Simulation summary

Q: What does DFT (LDA) give for a neutral selenium monovacancy in MoSSe (space group P-3m1) (24-atom supercell, referenced to the pure elements) (remark: doubtful: it includes the strain energy of another functional's geometry)?
A: The defect formation energy is 3.03 eV.

Task: estimate the DFT-PBEsol result for a neutral gallium-on-scandium antisite in scandium indium gallium oxide ScInGa2O6 (space group R3) (40-atom supercell, referenced to the pure elements).
Answer: defect formation energy 4.04 eV

Task: estimate the SCAN result for a neutral silicon interstitial in Si (32-atom supercell, referenced to the pure elements) (remark: doubtful: it includes the strain energy of another functional's geometry).
Answer: defect formation energy 4.43 eV

Task: estimate the DFT-r2SCAN result for a neutral magnesium monovacancy in chalcopyrite MgSiN2 (32-atom supercell, referenced to the pure elements) (remark: doubtful: it includes the strain energy of another functional's geometry).
Answer: defect formation energy 5.96 eV

Q: What does DFT-r2SCAN give for a neutral selenium monovacancy in palladium selenide PdSe2 (space group Pbca) (24-atom supercell, Se-rich conditions) (remark: doubtful: it includes the strain energy of another functional's geometry)?
A: The defect formation energy is 0.97 eV.

Q: What does DFT (LDA) give for a neutral titanium monovacancy (site 1 of 3) in hafnium titanium nitride HfTiN2 (space group P1) (24-atom supercell, referenced to the pure elements) (remark: doubtful: it includes the strain energy of another functional's geometry)?
A: The defect formation energy is 3.59 eV.

Task: estimate the SevenNet-l3i5 (machine-learned potential) result for a neutral Se-on-Sb antisite (site 1 of 4) in Sb4SeTe5 (space group P1) (30-atom cell, from the pure elements).
Answer: defect formation energy 0.87 eV

Q: What does MACE-MPA-0 (machine-learned potential) give for a neutral fluorine monovacancy in rutile MgF2 (24-atom supercell at -2.4% equibiaxial strain parallel to (001), Mg-rich growth conditions)?
A: The defect formation energy is 0.21 eV.

Q: What does rev-vdW-DF2 give for a neutral Pd interstitial in Ta2PdS6 (space group C2/m) (27-atom cell, from the pure elements)?
A: The defect formation energy is 0.15 eV.

Task: estimate the PET-OMat-S+D3(BJ) (machine-learned potential) result for a neutral nitrogen monovacancy (site 1 of 2) in beta-Si3N4 (space group P63/m) (42-atom supercell, Si-rich conditions).
Answer: defect formation energy 2.64 eV

Task: estimate the MACE-MPA-0 (machine-learned potential) result for a neutral vanadium-on-tellurium antisite (next to 3 Mo) in molybdenum vanadium telluride MoVTe4 (space group P-6m2) (24-atom supercell, referenced to the pure elements) (remark: doubtful: it includes the strain energy of another functional's geometry).
Answer: defect formation energy 2.54 eV

Task: estimate the DFT (LDA) result for a neutral nickel-on-titanium antisite in intermetallic TiNi5 (space group F-43m) (24-atom supercell, Ni-rich conditions).
Answer: defect formation energy 1.58 eV

Task: estimate the DFT-r2SCAN result for a neutral silicon monovacancy (next to 1 Si and 3 Sn) in Si4Ge3Sn (space group P3m1) (32-atom supercell, referenced to the pure elements) (remark: doubtful: it includes the strain energy of another functional's geometry).
Answer: defect formation energy 1.43 eV

Task: estimate the PET-OMat-S (machine-learned potential) result for a neutral yttrium-on-tantalum antisite in M'-type TaYO4 (24-atom supercell, referenced to the pure elements).
Answer: defect formation energy 3.94 eV

Q: What does DFT-PBE give for a neutral oxygen monovacancy (site 1 of 4) in lanthanum yttrium niobium oxide LaYNb2O8 (space group C2) (24-atom supercell, referenced to the pure elements)?
A: The defect formation energy is 5.69 eV.

Task: estimate the vdW-DF-cx result for a neutral gallium monovacancy (site 2 of 2) in defect chalcopyrite Ga2ZnTe4 (35-atom supercell, referenced to the pure elements) (remark: doubtful: it includes the strain energy of another functional's geometry).
Answer: defect formation energy 2.26 eV

Q: What does SevenNet-l3i5 (machine-learned potential) give for a neutral nitrogen monovacancy (next to 4 Sc and 2 Y) in scandium yttrium nitride ScYN2 (space group P4/mmm) (32-atom supercell, referenced to the pure elements)?
A: The defect formation energy is 2.92 eV.

Task: estimate the DFT (LDA) result for neutral lithium at an interstitial site in SnGeSi14 (space group P-42m) (32-atom supercell, referenced to the pure elements) (remark: doubtful: it includes the strain energy of another functional's geometry).
Answer: defect formation energy -0.15 eV

Q: What does DFT (LDA) give for a neutral N interstitial in Ge2SiN4 (space group Cc) (28-atom cell, from the pure elements) (remark: doubtful: it includes the strain energy of another functional's geometry)?
A: The defect formation energy is 2.60 eV.

Task: estimate the DFT-PBEsol result for a neutral niobium-on-titanium antisite in titanium niobium nitride TiNbN2 (space group I41/amd) (32-atom supercell, referenced to the pure elements).
Answer: defect formation energy 1.52 eV

Task: estimate the SevenNet-l3i5 (machine-learned potential) result for a neutral calcium monovacancy (next to 6 Cl) in a sheet of CaFCl (36-atom supercell, referenced to the pure elements).
Answer: defect formation energy 7.68 eV

Task: estimate the MACE-MPA-0 (machine-learned potential) result for a neutral silicon monovacancy (site 1 of 2) in SnGeSi2O8 (space group Cmm2) (24-atom supercell, referenced to the pure elements).
Answer: defect formation energy 12.61 eV

Q: What does PBE+D3(BJ) give for a neutral zirconium interstitial in ZrHf2S4Se2 (space group C2/m) (27-atom supercell, referenced to the pure elements)?
A: The defect formation energy is -1.71 eV.

Task: estimate the DFT-r2SCAN result for a neutral phosphorus-on-nitrogen antisite in Ga4NP3 (space group P-4m2) (32-atom supercell, referenced to the pure elements).
Answer: defect formation energy -0.83 eV

Q: What does DFT-PBE give for a neutral S vacancy (next to 1 Bi and 2 Sb) in a sheet of BiSb3S3Te3 (20-atom cell, from the pure elements)?
A: The defect formation energy is 1.24 eV.

Q: What does DFT (LDA) give for a neutral selenium interstitial in antifluorite K2Se (space group Fm-3m) (24-atom supercell, Se-rich conditions)?
A: The defect formation energy is 0.56 eV.

Task: estimate the DFT-PBE result for a neutral nitrogen monovacancy (site 1 of 3) in scandium aluminum nitride Sc3Al2N5 (space group R-3m) (40-atom supercell, referenced to the pure elements) (remark: doubtful: it includes the strain energy of another functional's geometry).
Answer: defect formation energy 3.69 eV

Task: estimate the rev-vdW-DF2 result for a neutral sulfur-on-palladium antisite in orthorhombic PdS2 (24-atom supercell, Pd-rich conditions).
Answer: defect formation energy 2.49 eV

Q: What does SevenNet-l3i5 (machine-learned potential) give for a neutral indium monovacancy in CuPt-ordered GaInAs2 (28-atom supercell, referenced to the pure elements)?
A: The defect formation energy is 1.71 eV.

Task: estimate the MACE-MPA-0 (machine-learned potential) result for a neutral lanthanum-on-iron antisite in lanthanum iron phosphide LaFe4P12 (space group Im-3) (34-atom supercell, referenced to the pure elements).
Answer: defect formation energy 3.30 eV

Q: What does DFT (LDA) give for a neutral oxygen interstitial in zirconium titanium oxide ZrTi3O8 (space group Cm) (48-atom supercell, referenced to the pure elements) (remark: doubtful: it includes the strain energy of another functional's geometry)?
A: The defect formation energy is 0.28 eV.

Q: What does LAK give for a neutral lead interstitial in barium lead fluoride BaPbF6 (space group R-3m) ((0001) biaxial strain ε = +1.6%, 24-atom cell, relative to the pure elements) (remark: doubtful: it includes the strain energy of another functional's geometry)?
A: The defect formation energy is -3.04 eV.